DFT results

r2SCAN+rVV10 run on La2 Ni1 O6 Ti1 (R-3) (remark: not the ground state; doubtful) finished: effective mass of electrons = 1.19 m_e
PBEsol run on Fe5 Ga7 Sc1 (Imm2), neutral H_{i}, 26-atom cell (remark: doubtful: it relaxed to a cell whose proportions differ from the given one's by over 8%) finished: N(E) within ~0.4 eV of E_F = 0.619 states/eV per atom, spin polarization near E_F = -21.58 %, net spin magnetisation per cell = 16.53 μ_B, largest atomic spin magnetic moment = 2.152 μ_B
HSEsol run on Ba1 Ir1 (R-3m), (11-20) surface plane, 8.7 Å film (remark: doubtful: it includes the strain energy of another functional's geometry) finished: surface energy per unit area = 0.74 J/m^2
r2SCAN run on KH2N (P21212), (010) surface, 10.5 Å film finished: theoretical bandgap energy = 2.43 eV
r2SCAN run on Ca2Ga3Al (Cm), (010) surface, 4.5 Å film finished: vacuum work function = 3.75 eV
SOGGA11 run on N3 Ti2 Zr1 (P-3m1) finished: N(E) within ~0.4 eV of E_F = 0.388 states/eV per atom
r2SCAN run on CmSe2 (P4/nmm), As_{Se} (8-fold site), 1 in 16 (remark: doubtful) finished: spin polarization near E_F = 5.94 %, net spin magnetisation per cell = 55.65 μ_B
SOGGA11 run on Ta3In (Pm-3n), neutral In-on-Ta antisite, 32-atom cell, Ta-rich (remark: doubtful: it includes the strain energy of another functional's geometry) finished: formation enthalpy = -0.28 eV
r2SCAN run on Pd5S2 (P-1), neutral Pd vacancy (4-fold site), 28-atom cell, S-rich finished: formation enthalpy = 0.01 eV
rVV10 run on S2 Se6 Ta1 W3 (Pmm2), neutral V_{Se} (site 1 of 3), 24-atom cell finished: N(E) within ~0.4 eV of E_F = 0.414 states/eV per atom
MS-B86bl run on Ba4 C2 Cu1 Na1 O10 (I-42m), neutral Ba_{i}, 36-atom cell, from the pure elements (remark: doubtful: it includes the strain energy of another functional's geometry) finished: formation enthalpy = 3.01 eV
SevenNet-0 (machine-learned potential) run on Al2 Fe3 W2 (R3m), Ru_{Fe} (site 3 of 3), 1 in 12 finished: energy of substitution = -0.23 eV
PBEsol run on full-Heusler TiRu2Si, (110) surface plane, 18.9 Å film finished: vacuum work function = 4.44 eV
r2SCAN run on RbSb2Se4 (P-1) finished: unit cell dimension a = 6.779 Å, b lattice parameter = 7.016 Å, cell parameter along the c axis = 9.730 Å
PBEsol run on Co2 Pt1 Te6 (P-31m), (11-20) surface plane, 13.4 Å film finished: vacuum work function = 4.90 eV
r2SCAN run on Ti3Cu2Al4 (C2/m), (010) surface, 6.4 Å film finished: mean nearest-neighbour distance = 2.537 Å, distance between the top and bottom atomic planes of the slab = 4.558 Å, minimum nearest-neighbour distance = 2.373 Å